First-principles data

Crystal & Space group & Case & Functional & E_form [eV] \\
\hline
Nb₂CN & Imma & neutral N on the C site (site 2 of 2), supercell size: 32 atoms, reference: pure elements & PBEsol & -1.3 \\